1. cubic zirconium tungstate [P213], interstitial Mg: r2SCAN, against HSE06's band edges trap depth of the deepest defect level, relative to the nearest band edge 1.30 eV
2. Cu2HgGeSeS3 [Cm], W on Cu's site: r2SCAN, against HSE06's band edges trap depth of the deepest defect level, relative to the nearest band edge 0.14 eV
3. ordered CdTe0.875Se0.125 [F-43m], interstitial H: r2SCAN+rVV10, against HSE06's band edges trap depth of the deepest defect level, relative to the nearest band edge 0.29 eV, donor ionization energy ΔE_D from the conduction band edge 0.29 eV, acceptor ionisation energy (E_A − E_V) 1.10 eV, ΔE_form(H_i, q = +1) at the VBM 0.97 eV
4. Mg3Te2Se [Cc], interstitial H: r2SCAN+rVV10, against HSE06's band edges trap depth of the deepest defect level, relative to the nearest band edge 1.40 eV, donor ionization energy ΔE_D from the conduction band edge 1.81 eV, acceptor ionisation energy (E_A − E_V) 1.40 eV, ΔE_form(H_i, q = +1) at the VBM 0.62 eV
5. RhSbAs [P21/c], interstitial H: a hydrogen-like model (on r2SCAN+rVV10's band mass) (remark: a hydrogen-like estimate) trap depth of the deepest defect level, relative to the nearest band edge 0.01 eV, donor ionization energy ΔE_D from the conduction band edge 0.01 eV
6. ZrSnO3 [R-3], interstitial F: r2SCAN+rVV10, against HSE06's band edges trap depth of the deepest defect level, relative to the nearest band edge 0.70 eV, donor ionization energy ΔE_D from the conduction band edge 2.25 eV, acceptor ionisation energy (E_A − E_V) 0.70 eV
7. Ca2MgO3 [P-3m1], interstitial Sr: r2SCAN, against HSE06's band edges trap depth of the deepest defect level, relative to the nearest band edge 1.24 eV
8. ordered PbZr0.75Ti0.25O3 [I4mm], interstitial Tl: r2SCAN, against HSE06's band edges trap depth of the deepest defect level, relative to the nearest band edge 1.55 eV